First-principles data

rutile TiO2 with 3 Ti replaced by Te in a supercell of 8 formula units, disorder modeled by one unstressed quasirandom cell, C2 space group, ideal rutile frame with b ≥ a by DFT (LDA) (remark: not checked against measurements; undoped rutile TiO2 comes out much too soft; includes local shifts around the defects) => mean Ti polar displacement along the a axis 0.149 angstrom, average polar displacement of Ti along b 0.149 angstrom, mean polar displacement Δ_Ti along c 0.000 angstrom
a free-standing (101) film of 8 cation layers cut from polar orthorhombic (Pca21) HfO2, polar axis c, with 1 × (O replaced by N on the positive face and H⁺ added on the negative face) per 36 Å² cell by one-shot HSE06 on r2SCAN+rVV10 orbitals and geometries (remark: not checked against measurements) => γ_surf (mean of both faces, relative to the crystal and free NH3 and H2O at 0 K) 1.9 J m-2, ΔE vs. bulk m-phase (P21/c) and free NH3 and H2O at 0 K 616.8 meV per cation, bulk energy difference ΔE, parent phase minus monoclinic (P21/c) phase 71.9 meV per cation, per-pair energy of placing charges on the bare film's surfaces by reaction with NH3 and elimination of H2O (negative means energetically favourable) -0.055 eV
unsupported 8-cation-layer ZrO2 (110) slab cleaved from the monoclinic P21/c phase, 1 O adsorbed as peroxide per 39 Å² cell on each surface by r2SCAN on r2SCAN+rVV10 geometries (remark: not checked against measurements) => γ_surf (mean of both faces, relative to the crystal and free O2 at 0 K) 1.6 J m-2, total energy referenced to the bulk monoclinic (P21/c) crystal and isolated O2 molecules at T = 0 K 474.2 meV per cation, energy to add oxygen from O2 to the adsorbate-free film as peroxide, per added atom (negative if downhill) 0.205 eV, vacuum-level difference ΔE_vac between the two sides (absolute value) 0.00 eV
thermal atomic layer deposition of IrSi from (cyclopentadienyl)bis(ethylene)iridium and then SiH2I2 on the silicon-terminated IrSi(011) surface (lattice parameters b < a < c), doses: 10 Pa for 2 s then 100 Pa for 10 s, with 5 s purges by a mean-field microkinetic model on rev-vdW-DF2 (worse than guessing on published processes) (remark: this model missed its lab check; growth from the precursor alone may be false; the model has no sink for the precursor's carbon, so any that stays limits growth; some by-products' volatility is assumed; by-products leave only because the model's crowding weakens their binding; self-limited growth, off the film's composition, with solid SiC favoured) => net per-cycle Ir growth at 300 °C 1.2 atoms/nm², net per-cycle Si growth at 300 °C 2.0 atoms/nm²
reaction Mo((CH3)3CN)2(N(CH3)2)2* → Mo(CH3C(CH2)(CH3)N)((CH3)3CN)(N(CH3)2)2* + H* on Mo(110) by optB88-vdW//rev-vdW-DF2 (remark: the same calculation in rev-vdW-DF2 missed its lab check) => E_TS − E_IS, with the adsorbed reactant as initial state 0.86 eV, transition-state energy referenced to the vapor-phase reactant -3.82 eV
Ti-substituted Pca2₁ HfO2, 6.25% of cation sites, (111) film, equibiaxial strain -1%, one SQS realization (Hf30Ti2O64), lowest unconstrained path found for polarization switching in 32 f.u. by r2SCAN+rVV10 (remark: not checked against measurements) => barrier height for polarization switching 38.4 meV per formula unit
bare (001) face of TiSi2 in the C54 structure (Strukturbericht notation), reaction MoCl5 → MoCl4* + Cl* at a full inhibitor layer of (dimethylamino)trimethylsilane (bound by SiMe3(NMe2) → SiC3H9* + C2H6N*; 1.3 per nm²), surface cell area 1.57 nm², p = 10 Pa by transition-state theory on optB88-vdW//r2SCAN+rVV10 (remark: not checked against measurements; from a constrained structure, not a true saddle; the slab has a lower form; with estimated vibrations) => Arrhenius activation energy of the reaction from the adsorbed state at 400 °C 1.34 eV, common logarithm of the forward reaction rate coefficient (per second, from the adsorbed state) at 400 °C 3.2, log10(forward TOF / s⁻¹) at 400 °C, without the back reaction 3.1
zinc blende GaN with Yb on 8.33% of the cation sites, stress-free, one quasi-random Ga44Yb4N48 cell by DFT-PBEsol (remark: not checked against measurements) => a-axis lattice constant 4.550 angstrom
SiCl3CH2CHCH2/RhSi(011) (MnP-type, Si-terminated, axes b < a < c) by detailed balance with unit sticking on r2SCAN+rVV10//rev-vdW-DF2 (remark: the same calculation in rev-vdW-DF2 missed its lab check on binding energies) => log10(k_d/s⁻¹) for desorption at 200 °C 6.5, log10(k_d/s⁻¹) for desorption at 300 °C 8.7, log10(k_d/s⁻¹) for desorption at 400 °C 10.2
Ru in P63/mmc, jump of one solute Ag atom into a neighboring Ru vacancy, 2.7 Å jump with fractional vector 1, 1, 0 by LAK + a wind-force scattering model (remark: the same calculation in r2SCAN missed its lab check; the calculated sign isn't robust; its sign is often wrong in transition metals) => K (= Z*_w·ρ, j ∥ jump direction, negative along the electron flow) 0.000 μΩ cm
the reaction Al(C2H5)2Cl* → Al(C2H5)Cl* + C2H5* on Al/Ni-terminated NiAl(110) by harmonic transition-state theory on rev-vdW-DF2 (remark: this method missed its lab check on barriers) => log10(k_f/s⁻¹) at 200 °C 9.5, log10(k_f/s⁻¹) at 300 °C 9.9, log10(k_f/s⁻¹) at 400 °C 10.3, lg(k_rev/s⁻¹) at 300 °C, site-normalised, unit coverages 10.2, log10 of the reaction probability per incident gas molecule at 300 °C 0.0
perovskite-type SrZrO3 in which calcium replaces 2 of the strontium atoms in 8 formula units, single stress-free SQS, space group P21/m, pseudocubic axes a ≤ b ≤ c, single-domain response at 0 K and constant strain by DFT (LDA) (remark: not checked against measurements) => differential permittivity along a averaged over fields from −1 to +1 MV/cm 38.9, P_a(1 MV/cm) − P_a(0) 3.35 μC/cm², energy storage density (ESD) for a field of 1 MV/cm parallel to a 1.67 J/cm³
amorphous In-Ga-Zn-O (In:Ga:Zn = 1:1:2), In atom (with a share of the trapped electrons; neighbours O at 2.14, 2.17, 2.34 and 2.45 Å; nearest metal Zn at 2.62 Å; 1.8 Å from the defect) at an O vacancy (charge 0; the missing O was bonded to 2 In and 2 Zn; nearest metals Zn at 1.7 Å, In at 1.8 Å, In at 2.5 Å, Zn at 2.6 Å and Zn at 3.5 Å) by DFT (r2SCAN) (remark: such values missed their lab check, which had only other elements; a learned potential made the glass) => ¹¹⁵In NMR quadrupolar coupling parameter C_Q -349 MHz, η (EFG) 0.73
Zr5Sn3B in P63/mcm, r²SCAN geometry by hybrid DFT (HSE06) => a-axis ρ₀λ figure of merit in the constant-mean-free-path approximation 48.9 ×10⁻¹⁶ Ω m², c-axis ρ₀λ figure of merit in the constant-mean-free-path approximation 12.5 ×10⁻¹⁶ Ω m², ρ_0λ from the directionally averaged conductivity in the constant-mean-free-path approximation 24.8 ×10⁻¹⁶ Ω m²
surface reaction SiI(ads) → I(ads) + Si(ads) on Si-terminated t-WSi2(112), t = tetragonal by harmonic transition-state theory on r2SCAN+rVV10//rev-vdW-DF2 (remark: the same calculation in rev-vdW-DF2 missed its lab check on barriers) => log10(k_f/s⁻¹) at 200 °C 11.6, log10(k_f/s⁻¹) at 300 °C 11.7, log10(k_f/s⁻¹) at 400 °C 11.8, lg(k_rev/s⁻¹) at 300 °C, site-normalised, unit coverages 6.8
amorphous InGaZnO4, O atom (bonded to 2 In and 1 Ga; to 2 In and 2 Ga without the defect; 3.73 Å from the defect) at an O vacancy holding two H (charge +2; as one H on metal and a hydroxyl; the missing O was bonded to 2 In, 1 Ga and 1 Zn; nearest metals In at 2.0 Å, Zn at 2.1 Å, Ga at 2.3 Å, In at 2.8 Å and Zn at 3.2 Å) by HSE06 on r2SCAN geometries (remark: such values missed their lab check; a learned potential made the glass) => ¹⁷O C_Q 3.21 MHz
gaseous P(vinyl), name: vinylphosphorus by ωB97M-V//ωB97X-D3(BJ) => E(cation//rearranged cation) − E(cation//neutral) -0.65 eV
the gas-phase ion-pair formation e⁻ + AlMe2(CH2Ph) → AlMe2⁺ + CH2Ph⁻ + e⁻ by B2GP-PLYP-D3(BJ)//ωB97X-D3(BJ) (remark: not checked against measurements) => reaction threshold energy from thermochemistry at 0 K 8.28 eV
gas-phase ion-pair formation e⁻ + Pd(allyl)(NH2) → Pd(allyl)⁺ + NH2⁻ + e⁻ by PBE0-D3(BJ)//ωB97X-D3(BJ) (remark: not checked against measurements) => reaction threshold energy from thermochemistry at 0 K 8.66 eV
reaction Al(CH3)(Cp)* → Al(CH3)* + (Cp)* on Al/Sc-terminated Al3Sc(111) by rev-vdW-DF2 => d_TS(Al-C), breaking bond 2.33 angstrom, TS imaginary mode frequency with a frozen slab (absolute value) 41 cm^-1, net charge on the adsorbate at the saddle point (Bader partitioning) -0.35 e, zero-point energy correction to the forward activation energy 0.00 eV
β-Si3N4(0001) with 6.0 NH2 and 6.0 NH per nm², reaction N-Hf(NH2)2(NMe2)* + NH3 → N-Hf(NH2)3* + HNMe2 (co-reactant's ligand exchange; following N-H* + Hf(NMe2)4 → N-Hf(NMe2)3* + HNMe2 and then N-Hf(NMe2)3* + NH3 → N-Hf(NH2)(NMe2)2* + HNMe2 and then N-Hf(NH2)(NMe2)2* + NH3 → N-Hf(NH2)2(NMe2)* + HNMe2; the grafted Hf is bonded to one N, one NH and one NH2 of the surface), 1.50 nm² cell by rev-vdW-DF2//r2SCAN+rVV10 (remark: not checked against measurements) => adsorption energy before reaction (negative if bound) -0.69 eV, ΔE_rxn from the separated reactants to the separated products 0.22 eV, reaction energy at the most stable site found, from separated reactants to separated products 0.14 eV, energy change from separated reactants to products still adsorbed on the surface -0.39 eV, product desorption energy 0.61 eV
the reaction Pt(acac)* → Pt(CH3C(O)CHC(CH2)O)* + H* on Si-terminated PtSi(011) (axes b < a < c), acac: acetylacetonate by optB88-vdW//rev-vdW-DF2 (remark: this method puts whole depositions too far uphill) => surface reaction energy ΔE, each adsorbate in its own cell -0.02 eV
BF3 adsorbed on Cl-terminated Si(100)-(2×1) with one Cl per dimer atom, undissociated, 0.85 molecules/nm² by r2SCAN+rVV10 => surface preparation energy (distortion to the adsorption geometry) 0.00 eV, molecular deformation energy on adsorption 0.00 eV, interaction energy of the deformed adsorbate and surface -0.19 eV, non-local dispersion part of the adsorption energy -0.11 eV, adsorption ΔZPE 0.01 eV, highest harmonic ν̃ of the adsorbate 1452 cm^-1
pair of neutral Fe and Tc atoms in vacuum, lowest-energy state found, with respect to the isolated atoms by scalar-relativistic PBE0 (remark: not checked against measurements) => interaction energy at a separation of 0.25 Å 11317.7 eV, interaction energy at a separation of 0.3 Å 7313.3 eV, interaction energy at a separation of 0.35 Å 4892.7 eV, interaction energy at a separation of 0.4 Å 3408.5 eV, interaction energy at a separation of 0.45 Å 2432.1 eV, interaction energy at a separation of 0.5 Å 1778.6 eV
gas-phase negative ion formation via e⁻ + HfCl2I → HfClI + Cl⁻ by ωB97M-V//ωB97X-D3(BJ) (remark: not checked against measurements; spin-contaminated) => reaction threshold energy from thermochemistry at 0 K 1.48 eV
clean Co(0001) surface, C atom (bonded to 2 F and C, and to Co of the surface; one of 2 alike) of intact adsorbed hexafluorobutadiene, coverage 1.19 × 10¹⁴ cm⁻² by r2SCAN ΔSCF on r2SCAN+rVV10 geometries (remark: its lab check passed, but had no case like this) => C 1s binding energy (referenced to the Fermi level, calibrated to one measured line) 287.67 eV
single Mn atom adsorbed on monolayer 1T-HfS2 by r2SCAN+rVV10 (remark: may depend on the cell and k-mesh) => d_min(adatom–S) at the lowest-energy adsorption site 2.27 angstrom, adsorption height at the most stable site, measured from the clean surface's topmost atom 0.80 angstrom, Bader charge in the ground-state adsorption site 0.98 e, absolute Hirshfeld spin moment of the adatom at its most stable site 3.91 μ_B
α-GaN, Ta(Ga), ground-state structure at each charge state q by hybrid DFT (HSE06) (remark: not checked against measurements) => ΔE_f (q = +2, E_F = E_VBM) at a hydrostatic volume change ΔV/V_0 = -1.5% 124 meV, ΔE_f (q = +2, E_F = E_VBM) at a hydrostatic volume change ΔV/V_0 = +1.5% -119 meV, E_form(ε_biax = -2%) − E_form(ε_biax = 0), (001) plane, q = +2, E_F = E_V 436 meV, E_form(ε_biax = +2%) − E_form(ε_biax = 0), (001) plane, q = +2, E_F = E_V -154 meV, formation enthalpy change of the defect in charge state +2 with uniaxial loading along [100] to -1% strain, preferred orientation, Fermi energy at the valence-band edge 147 meV, formation enthalpy change of the defect in charge state +2 with uniaxial loading along [100] to +1% strain, preferred orientation, Fermi energy at the valence-band edge -2 meV
pair of neutral Zn and In atoms in vacuum, lowest-energy state found, with respect to the isolated atoms by scalar-relativistic LDA (remark: not checked against measurements) => interaction energy at a separation of 0.3 Å 9087.8 eV, interaction energy at a separation of 0.35 Å 6086.1 eV, interaction energy at a separation of 0.4 Å 4255.9 eV, interaction energy at a separation of 0.45 Å 3059.1 eV, interaction energy at a separation of 0.5 Å 2178.9 eV, interaction energy at a separation of 0.6 Å 1161.8 eV
a 5-atom Sn cluster on graphene, unreacted with the surface by rev-vdW-DF2 (remark: the same calculation in r2SCAN+rVV10 missed its lab check) => energy of the heaped or upright form less the flat-lying form -0.86 eV
zinc-blende SiGe in F-43m, H(i), ordered compound, not a random alloy, M_tot(q = 0) = 1 μB, M_tot(q = -1) = 0 μB by hybrid DFT (HSE06) (remark: one charge is never the lowest (negative U); from an extrapolated curve; such barriers missed their lab check, and real ones can be far lower) => electron capture barrier E_b (classical, CCD, initial charge state q = 0) 1.56 eV, classical barrier for hole capture at charge state -1 (configuration-coordinate diagram) 0.02 eV
bilayer of GaSe-type Ga2SSe (Se-Ga-Ga-S from the bottom) on H-MoTe2 midway between AbA BaaB and AbA CbbC stacking, anion positions in capital letters, lowest plane first, strained to remove the lattice mismatch by rev-vdW-DF2 (remark: not checked against measurements) => electrostatic potential step Δφ across the slab (vacuum above minus below) -218.1 mV